Computed values

Calculations on CoHf₄Se₈ (space group C2/m, no. 12) with DFT-PBEsol yield a ΔEf of -1.2 eV/atom.

Calculations on InAg₂SbSe₄ (space group Cmme, no. 67) with DFT-PBEsol yield a ΔEf of -0.2 eV/atom.

With DFT-PBEsol, we obtain for B4P3Bi (space group Amm2) a ΔEf of 0.1 eV/atom.

Calculations on CuIrNiAl (space group Pmmm) with MS-B86bl yield a ΔEf of -0.4 eV/atom.